First-principles data

Crystal	Space group	Case	Functional	Remark	Result	experimental value
cesium silver bismuth bromide (Cs2AgBiBr6)	Fm-3m, no. 225	(001)-plane biaxial strain: +0.5%	HSE06	-	density ρ 4.723 g/cc; ⟨dNN⟩ 3.083 Å; shortest Ag–neighbor distance in the first coordination shell 2.827 Å; distance from silver to the furthest atom in its first coordination sphere 2.878 Å; out-of-plane strain normal to (001) -0.457 %	-
MgZn4SeTe4	R3m, no. 160	pressure: 1 GPa	r2SCAN	without LO-TO splitting	highest phonon wavenumber at q = 0 (without LO–TO splitting) 304 1/cm	-
TiMoSi	Ima2, no. 46	-	vdW-DF3-opt1	-	V/N 14.7 Å³/atom	-
hcp cadmium	P63/mmc, no. 194	pressure: 3 GPa	r2SCAN	-	unit-cell edge length a 2.929 Å; length of lattice vector c 5.619 Å; density ρ 8.945 g/cc; ⟨dNN⟩ 2.929 Å; shortest Cd–neighbor distance in the first coordination shell 2.929 Å; distance from cadmium to the furthest atom in its first coordination sphere 3.279 Å	Cd (P63/mmc) at ambient pressure: density = 8.69 g/cm³ (298 K); Cd (distorted hcp, P63/mmc) at ambient pressure: a = 2.979, c = 5.618 Å (299 K)
LiNbF6	C2/m	-	PBEsol	without LO-TO splitting	highest phonon wavenumber at q = 0 (without LO–TO splitting) 682 1/cm	-
BaHfBi2	R-3m, no. 166	+2% (0001) biaxial strain, out-of-plane dimension fixed	r2SCAN	-	DOS within ~0.2 eV of EF 0.176 states/eV per atom; mean carrier speed at the Fermi energy 5.097 10⁵ m/s; energy difference ΔE with respect to the unstrained lattice 8.489 meV atom⁻¹; mean in-plane stress (negative in compression) 1.928 GPa	-
Al3GaTe4	Pm-3m	-	PET-MAD-S 1.6 (machine-learned potential)	-	bulk modulus B 60 GPa	-
TiAg5	P4/mmm, no. 123	-	rev-vdW-DF2	doubtful: it includes the strain energy of another functional's geometry	ΔHf 0.02 eV atom⁻¹	-